Simulation summary

| formula | case | method | remark | result |
|---|---|---|---|---|
| olivine-type lithium iron arsenate | - | PBE | not the ground state | ρ 4.165 g/cm³; mean NN distance 1.825 Å; lattice parameter a 10.68 Å; b lattice parameter 6.112 Å; unit-cell parameter c 4.926 Å; Fe–neighbour distance averaged over the 6 closest atoms 2.171 Å |
| ordered ScSb3Se0.5S0.5Te5 | 2D form | HSE06 | doubtful: the step to a band edge, which was taken from another method's bands, may not hold here | ionisation energy 5.05 eV |